{"compound": "AgGaAl2", "space_group": "R-3m", "system": "(10-17) surface", "method": "r²SCAN+rVV10", "surface energy per unit area [J/m²]": 0.92}
{"compound": "WIrPt", "space_group": "Imm2, #44", "method": "r²SCAN with the coupling to phonons", "r2SCAN Sommerfeld coefficient [mJ/(mol K²)]": 5.43}
{"compound": "As2Te2Se", "space_group": "P21/c, #14", "method": "r²SCAN+rVV10", "shear modulus of elasticity [GPa]": 12, "Young's modulus [GPa]": 30}
{"compound": "LN-type ZnSnO3", "method": "r2SCAN", "calculated bandgap energy [eV]": 2.00, "measured": "band gap = 3.4 eV"}